Simulation summary

Calculations on the reaction C8H18O3P* + H2O → OctPO3H2 + OH* at a full inhibitor layer of octylphosphonic acid (bound by OctPO3H2 + OH* → PC8H17O3* + H* + H2O; 5.0 per nm²) on amorphous HfO2 film surface with an areal OH density of 6.7/nm² (surface cell area 1.19 nm², p = 10 Pa) with transition-state theory on rev-vdW-DF2//r²SCAN+rVV10 (remark: r2SCAN+rVV10 missed its lab check on layers' densities and losses; a higher saddle may lie on the way; an unconfirmed saddle; one patch of a glass that a learned potential made; other bonds change too; the loss may only thin the layer; the top comes before the co-reactant splits; with estimated vibrations) yield a log10 of the net rate per site in s⁻¹ at 150 °C, ignoring competing reactions of -6.8, a log10 of the net rate per site in s⁻¹ at 250 °C, ignoring competing reactions of -3.7, a log10 of the net rate per site in s⁻¹ at 350 °C, ignoring competing reactions of -1.6 and a log10 of the net rate per site in s⁻¹ at 450 °C, ignoring competing reactions of -0.6. Calculations on HfCl4 adsorbed on a full inhibitor layer of (dimethylamino)dimethyl(3,3,3-trifluoropropyl)silane (bound by SiMe2(C2H4CF3)(NMe2) + H* → SiC5H10F3* + C2H7N; 2.1 per nm²) on amorphous SiO2 film surface with an areal OH density of 4.1/nm² (surface cell area 1.45 nm², p = 10 Pa) with transition-state theory on HSE06-D3(BJ)//r²SCAN+rVV10 (remark: not checked against measurements; one patch of a glass that a learned potential made; the slab has a lower form; with estimated vibrations) yield a log10 of the fractional coverage of physisorbed or chemisorbed intact molecules in equilibrium with the gas at 250 °C, not counting reactions of -7.2. Calculations on the reaction MoOCl4 → MoOCl3* + Cl* at a full inhibitor layer of aniline (bound by aniline → C6H6N* + ½ H2; 2.7 per nm²) on bare W(110) (1.48 nm² cell) with r²SCAN+rVV10 yield a Bader partial charge on the reacting Mo atom in the transition-state structure of 1.86 e and a Bader partial charge on the reacting Cl atom in the transition-state structure of -0.64 e. Calculations on the reaction C2H5S2* → C2H4 + HS* + S* at a full inhibitor layer of 1,2-ethanedithiol (bound by ethanedithiol → C2H5S2* + ½ H2; 3.4 per nm²) on clean (100) surface of TiN (1.78 nm² surface unit cell) with RPBE//r²SCAN+rVV10 (remark: r2SCAN+rVV10 missed its lab check on layers' densities and losses; a structure isn't fully relaxed; the reference surface relaxed to a lower form) yield an activation barrier of 1.67 eV. Calculations on the reaction [C6H6N]* + NiCp2 → C5H5* + [C6H6N]Ni(C5H5) (NiCp2 = bis(cyclopentadienyl)nickel) at a full inhibitor layer of aniline (bound by aniline → C6H6N* + ½ H2; 5.4 per nm²), less one molecule per cell, on bare Cu(111) (1.48 nm² cell, gas at 10 Pa) with transition-state theory on rev-vdW-DF2//r²SCAN+rVV10 (remark: not checked against measurements; a higher saddle may lie on the way; a lower path may exist; an inhibitor lifts off the surface, over an unknown barrier; from a constrained structure, not a true saddle; with estimated vibrations) yield a log10 of the forward rate constant from the adsorbed state (s⁻¹) at 250 °C of -18.6. Calculations on bis(acetylacetonato)dicarbonylruthenium adsorbed on a full inhibitor layer of acetic acid (bound by AcOH → C2H3O2* + ½ H2; 7.6 per nm²) on bare Ru(0001) (1.57 nm² cell, gas at 10 Pa) with transition-state theory on r²SCAN+rVV10 (remark: not checked against measurements; with estimated vibrations) yield a log10 of the fractional coverage of physisorbed or chemisorbed intact molecules in equilibrium with the gas at 250 °C, not counting reactions of -10.5. With transition-state theory on r²SCAN+rVV10, we obtain for the reaction C4H10O3P* + H2O → BuPO3H2 + OH* at a full inhibitor layer of butylphosphonic acid (bound by BuPO3H2 + H* → PC4H10O3* + H2; 5.1 per nm²) on silicon (100) surface, 2×1 dimer reconstruction, with one hydrogen atom on each dimer atom (surface cell area 1.18 nm², p = 10 Pa) (remark: this method missed its lab check on layers' densities and losses) a log10 of the net rate per site in s⁻¹ at 150 °C, ignoring competing reactions of -6.9, a log10 of the net rate per site in s⁻¹ at 250 °C, ignoring competing reactions of -5.5, a log10 of the net rate per site in s⁻¹ at 350 °C, ignoring competing reactions of -4.6 and a log10 of the net rate per site in s⁻¹ at 450 °C, ignoring competing reactions of -3.9. Calculations on bis(ethylcyclopentadienyl)ruthenium adsorbed on a full inhibitor layer of aniline (bound by aniline → C6H6N* + H*; 2.7 per nm²) on bare amorphous Al2O3 substrate (1.11 nm² surface unit cell) with transition-state theory on HSE06-D3(BJ)//r²SCAN+rVV10 (remark: not checked against measurements; one patch of a glass that a learned potential made; with estimated vibrations) yield an activation energy for molecular desorption from the Arrhenius equation at 250 °C of 1.34 eV, a common logarithm of k_des in s⁻¹ for the molecularly adsorbed species leaving intact at 150 °C of 2.3, a common logarithm of k_des in s⁻¹ for the molecularly adsorbed species leaving intact at 250 °C of 5.4 and a common logarithm of k_des in s⁻¹ for the molecularly adsorbed species leaving intact at 350 °C of 7.4. With HSE06-D3(BJ)//r²SCAN+rVV10, we obtain for the reaction Ru(PhEt)(Et-chd·H)* + H2 → RuH(PhEt)* + Et-chd·H2 on hydroxylated monoclinic ZrO2(-111), with 4.5 bridging OH per nm², carrying the product of O-H* + Ru(PhEt)(Et-chd) → O-Ru(PhEt)(Et-chd·H)* (1.33 nm² surface unit cell) (remark: not checked against measurements) a reaction energy from the separated reactants to the adsorbed products of -0.51 eV, a net reaction energy with reactants and products at infinite separation of -0.32 eV and a gaseous product desorption energy of 0.20 eV. With optB88-vdW//r²SCAN+rVV10, we obtain for the reaction [C8H17S]* + MoO2Cl2 → Cl* + [C8H17S]MoO2Cl at a full inhibitor layer of 1-octanethiol (bound by OctSH → C8H17S* + ½ H2; 5.9 per nm²), less one molecule per cell, on bare Mo(110) slab (1.54 nm² surface unit cell) (remark: not checked against measurements; the reference layer relaxed to a lower form) a net reaction energy with reactants and products at infinite separation of 2.19 eV.